DFT-PBEsol gives copper silver bismuth oxide (Cu₃AgBi₂O₆) (P2₁/c) a mean Ag–neighbor distance (2 nearest neighbors) of 2.078 angstrom and a mean Cu–neighbor distance (2 nearest neighbors) of 1.886 angstrom.